DFT results

Within r2SCAN+rVV10, γ-GeTe is found to have a density of 6.183 g/cm³, a mean distance to the nearest neighbour of 2.841 Å, a lattice constant a of 12.01 Å, a lattice constant b of 4.184 Å, a lattice constant c of 4.280 Å and a shortest distance from Ge to another atom of 2.841 Å. In the lab, GeTe (R3m) shows a density of 6.19 g/cm³ (298 K).

Within PBE, NaNbO2 (space group P-3m1) is found to have a density of 5.185 g/cm³, a mean distance to the nearest neighbour of 2.184 Å, a lattice constant a of 2.994 Å and a lattice constant c of 24.41 Å.

Within rev-vdW-DF2, Mo1 Se4 Sn3 Te4 (space group #156) is found to have a density of 6.637 g/cm³, a mean distance to the nearest neighbour of 2.834 Å, a lattice constant a of 3.768 Å, a lattice constant c of 26.01 Å and a mean distance from the Sn site to its 6 nearest neighbours of 2.980 Å.

Hf2 Se6 Sn1 (space group #71) was studied in PBE, where its density equals 7.130 g/cm³, its mean distance to the nearest neighbour equals 2.795 Å, its lattice constant a equals 4.869 Å, its lattice constant b equals 6.812 Å, its lattice constant c equals 13.33 Å and its mean distance from the Sn site to its 8 nearest neighbours equals 3.036 Å.

Within PBE, CSi5 (space group P3m1) is found to have a density of 2.483 g/cm³, a mean distance to the nearest neighbour of 2.139 Å, a lattice constant a of 3.612 Å, a lattice constant c of 9.023 Å and a mean distance from the C site to its 4 nearest neighbours of 2.099 Å.

Within r2SCAN, As1 Cs4 P1 Zn1 (space group #160) is found to have a density of 3.739 g/cm³, a mean distance to the nearest neighbour of 3.048 Å, a lattice constant a of 6.227 Å, a lattice constant c of 27.89 Å and a mean distance from the Cs site to its first shell of neighbours of 4.003 Å.

Ba2 Be1 O3 (space group #64) was studied in PBEsol, where its density equals 6.036 g/cm³, its mean distance to the nearest neighbour equals 2.019 Å, its lattice constant a equals 5.455 Å, its lattice constant b equals 11.15 Å, its lattice constant c equals 12.00 Å and its mean distance from the Be site to its 4 nearest neighbours equals 1.699 Å.

Within PBEsol, Hg1 In1 O2 (space group #194) is found to have a density of 9.110 g/cm³, a mean distance to the nearest neighbour of 2.215 Å, a lattice constant a of 3.287 Å, a lattice constant c of 13.54 Å and a mean distance from the Hg site to its 2 nearest neighbours of 2.296 Å.

Ge1 Pd6 Si2 (space group #189) was studied in PBEsol, where its density equals 9.967 g/cm³ and its mean distance to the nearest neighbour equals 2.466 Å.

Ag1 Au3 Sn4 (space group #10) was studied in PBE, where its density equals 10.21 g/cm³, its mean distance to the nearest neighbour equals 2.860 Å, its lattice constant a equals 5.663 Å, its lattice constant b equals 4.381 Å, its lattice constant c equals 7.692 Å and its β of the conventional cell equals 90.05 °.

Within PBE, Al2 Co1 Ti1 (space group #123) is found to have a density of 4.808 g/cm³, a mean distance to the nearest neighbour of 2.560 Å, a lattice constant a of 2.835 Å, a lattice constant c of 6.909 Å and a mean distance from the Al site to its 12 nearest neighbours of 2.715 Å.

Within PBE, tetragonal NaNbO₃ (space group #127) is found to have a density of 4.446 g/cm³, a mean distance to the nearest neighbour of 2.105 Å, a lattice constant a of 5.542 Å, a lattice constant c of 3.986 Å and a shortest distance from Nb to another atom of 1.993 Å. In the lab, it shows a = 5.564, c = 3.943 Å (phase II, tetragonal, 873 K). In the lab, NaNbO3 (orthorhombic, Pbcm) shows a density of 4.55 g/cm³.

Nb1 S4 Sn1 (space group #187) was studied in rVV10, where its density equals 4.375 g/cm³, its mean distance to the nearest neighbour equals 2.579 Å, its lattice constant a equals 3.514 Å, its lattice constant c equals 12.06 Å and its mean distance from the Sn site to its 6 nearest neighbours equals 2.617 Å.

Within LDA, Cl2 I1 Na1 (space group #166) is found to have a density of 3.360 g/cm³, a mean distance to the nearest neighbour of 2.680 Å, a lattice constant a of 5.347 Å, a lattice constant c of 13.22 Å and a mean distance from the Na site to its 8 nearest neighbours of 3.277 Å.

C5 Hf1 Ta3 W1 (space group #44) was studied in PBEsol, where its density equals 14.55 g/cm³, its mean distance to the nearest neighbour equals 2.209 Å, its lattice constant a equals 3.142 Å, its lattice constant b equals 4.451 Å, its lattice constant c equals 15.75 Å and its mean distance from the Hf site to its 6 nearest neighbours equals 2.250 Å.

Mo1 Se1 Te1 (space group #164) was studied in PBE+D3(BJ), where its density equals 7.652 g/cm³, its mean distance to the nearest neighbour equals 2.597 Å, its lattice constant a equals 3.386 Å, its lattice constant c equals 13.22 Å and its mean distance from the Mo site to its 6 nearest neighbours equals 2.625 Å.

Au3 Ni3 Sn2 (space group #166) was studied in r2SCAN, where its density equals 12.85 g/cm³, its mean distance to the nearest neighbour equals 2.596 Å, its lattice constant a equals 4.316 Å, its lattice constant c equals 24.14 Å and its mean distance from the Ni site to its first shell of neighbours equals 2.706 Å.

O6 Pb2 Sn1 Zr1 (space group #123) was studied in PBEsol, where its density equals 8.626 g/cm³, its mean distance to the nearest neighbour equals 2.216 Å, its lattice constant a equals 5.793 Å, its lattice constant c equals 4.132 Å and its mean distance from the Sn site to its 6 nearest neighbours equals 2.045 Å.

Within rev-vdW-DF2, S1 Se3 Zr2 (space group #164) (P-3m1 site ordering, fraction of unlike pairs = 12%) is found to have a density of 5.086 g/cm³, a mean distance to the nearest neighbour of 2.651 Å, a lattice constant a of 3.741 Å and a lattice constant c of 24.32 Å.

Within r2SCAN+D3(BJ), S1 Se1 Zr1 (space group #12) is found to have a density of 4.609 g/cm³, a mean distance to the nearest neighbour of 2.604 Å, a lattice constant a of 13.65 Å, a lattice constant b of 3.725 Å, a lattice constant c of 6.451 Å and a β of the conventional cell of 117.3 °.

Within rev-vdW-DF2, As1 F1 Sn2 (space group #31) is found to have a density of 5.424 g/cm³, a mean distance to the nearest neighbour of 2.512 Å, a lattice constant a of 3.990 Å, a lattice constant b of 9.844 Å, a lattice constant c of 5.166 Å and a mean distance from the As site to its 4 nearest neighbours of 2.715 Å.

Within PBEsol, Br2 I1 Na1 O2 (space group #63) is found to have a density of 3.631 g/cm³, a mean distance to the nearest neighbour of 2.195 Å, a lattice constant a of 9.018 Å, a lattice constant b of 7.767 Å and a mean distance from the Br site to its first shell of neighbours of 2.727 Å.

MnCu7Bi4 (space group Amm2) was studied in PBE, where its density equals 10.06 g/cm³, its mean distance to the nearest neighbour equals 2.669 Å, its lattice constant a equals 4.116 Å, its lattice constant b equals 8.183 Å, its lattice constant c equals 13.09 Å and its mean distance from the Bi site to its 9 nearest neighbours equals 2.924 Å.

GaN (space group P-6m2) was studied in PBEsol, where its density equals 6.984 g/cm³, its mean distance to the nearest neighbour equals 2.156 Å, its lattice constant a equals 2.941 Å, its lattice constant c equals 2.657 Å and its shortest distance from Ga to another atom equals 2.156 Å. Experimentally, GaN (wurtzite, P63mc) has a density of 6.1 g/cm³ (300 K).

Ba2ScNbO6 (space group P4/mmm) was studied in PBEsol, where its density equals 6.122 g/cm³, its mean distance to the nearest neighbour equals 2.161 Å, its lattice constant a equals 4.090 Å, its lattice constant c equals 8.246 Å and its mean distance from the Sc site to its 6 nearest neighbours equals 2.092 Å.

Within PBEsol, Cu1 O6 Pb2 Te1 (space group #225) is found to have a density of 9.292 g/cm³, a mean distance to the nearest neighbour of 2.121 Å, a lattice constant a of 7.945 Å and a mean distance from the Pb site to its 12 nearest neighbours of 2.809 Å.

Within rev-vdW-DF2, Cu1 O1 (space group #129) is found to have a density of 5.588 g/cm³, a mean distance to the nearest neighbour of 1.946 Å, a lattice constant a of 3.840 Å, a lattice constant c of 3.207 Å and a mean distance from the Cu site to its 4 nearest neighbours of 1.946 Å. Experimentally, Cu1 O1 (monoclinic, C2/c) has a density of 6.4 g/cm³ (298 K).

Within r2SCAN, thorianite (ThO₂) (-2% biaxial strain parallel to (001)) is found to have a density of 10.26 g/cm³, a mean distance to the nearest neighbour of 2.404 Å, a shortest distance from Th to its first shell of neighbours of 2.404 Å, a longest distance from Th to its first shell of neighbours of 2.404 Å and a strain normal to the (001) plane of 1.290 %. In experiments on unstrained ThO2 (face-centered cubic, Fm-3m), the density is 10 g/cm³ (298 K, x-ray).

Within PBEsol, Mo1 N2 Ti1 (space group #123) is found to have a density of 7.436 g/cm³, a mean distance to the nearest neighbour of 2.122 Å, a lattice constant a of 3.001 Å, a lattice constant c of 4.262 Å and a mean distance from the Mo site to its 6 nearest neighbours of 2.125 Å.

Within PBEsol, BaSnO3 (space group Pm-3m) (at 8 GPa) is found to have a density of 7.488 g/cm³, a mean distance to the nearest neighbour of 2.204 Å and a mean distance from the Sn site to its 6 nearest neighbours of 2.035 Å. In experiments on BaSnO3 (cubic, Pm-3m) at ambient pressure, the density is 7.24 g/cm³ (298 K).

Within PBEsol, Al4 Pt3 Rh1 (space group #146) is found to have a density of 11.61 g/cm³, a mean distance to the nearest neighbour of 2.551 Å, a lattice constant a of 6.857 Å, a lattice constant c of 8.394 Å and a mean distance from the Rh site to its 7 nearest neighbours of 2.582 Å.

Within PBE, Sr2TaSnO6 (space group Fm-3m) is found to have a density of 6.429 g/cm³, a mean distance to the nearest neighbour of 2.208 Å, a lattice constant a of 8.386 Å and a mean distance from the Ta site to its 6 nearest neighbours of 1.993 Å.